First-principles data

| Crystal | Space group | System | Method | Remark | E_surf [J m⁻²] | expt. |
|---|---|---|---|---|---|---|
| rhombohedral HgCd(11-20) slab | R-3m | 10.6 Å film | DFT-PBE | - | 0.28 | - |
| β-silicon nitride(0001) slab | - | 7.3 Å film | AM05 | doubtful: it includes the strain energy of another functional's geometry | 2.93 | Si3N4 (phase not stated): mean surface energy = 1.8 J/m² (clean powder surface) |
| orthorhombic TiPtGe2(100) slab | Pmn2_1 | 5.5 Å film | PET-MAD-S 1.6 (machine-learned potential) | - | 1.41 | - |
| alpha-Ti | P63/mmc | (11-20) surface, 7.3 Å film | PET-OMAD-S (machine-learned potential) | - | 2.00 | Ti (P63/mmc): mean surface energy = 1.7 J/m² |
| hexagonal yttrium oxide(0001) slab | P-3m1 | 17.7 Å film | DFT-PBE | - | 0.71 | Y2O3 (cubic, Ia-3): mean surface energy = 1.66 J/m² (surface enthalpy) |
| rock-salt PbSe | Fm-3m | (110) surface, 6.5 Å film | DFT-PBEsol | doubtful: it includes the strain energy of another functional's geometry | 0.61 | - |
| ε-Ag3Sn | Pmmn | (100) surface, 9.5 Å film | PBE+D3 | doubtful: it includes the strain energy of another functional's geometry | 1.05 | - |
| AlNbO4 | Pbcn | (010) surface, 5.6 Å film | r²SCAN+D3(BJ) | - | 1.07 | - |
| palladium (Pd) | - | (111) facet, 4.5 Å film | EAM (force field) | - | 1.19 | Pd (fcc, Fm-3m): mean surface energy = 2.1 J/m² |
| CePdBi | F-43m | (110) surface, 12.1 Å film | DFT-PBE | - | 0.91 | - |
| MgCdS2 | P4/mmm | (110) surface, 13.3 Å film | DFT-PBE | doubtful: it includes the strain energy of another functional's geometry | 0.27 | - |
| corundum-type vanadium sesquioxide(0001) slab | - | 4.8 Å film | DFT-PBE | - | 1.42 | - |
| rhombohedral Ti3HfCN3(11-20) slab | R3m | 4.6 Å film | DFT-r2SCAN | doubtful: it includes the strain energy of another functional's geometry | 3.25 | - |
| Ag2CoSn | P4/nmm | (100) surface, 6.1 Å film | DFT-PBEsol | - | 1.30 | - |
| Cs3CoF6 | Fm-3m | (110) surface, 10.2 Å film | SevenNet-0 (machine-learned potential) | not the ground state; doubtful: the cells may differ in a second way, such as a distortion that only some of them made, so their differences needn't come from the stated change | 0.27 | - |
| orthorhombic Fe3Co2Ni(010) slab | Cmmm | 11.7 Å film | DFT-PBE | - | 2.30 | - |